1. Al$_{2}$GaInN$_{4}$ (C2/m): DFT-HSE06 average volume per atom 9.6 Å³ per atom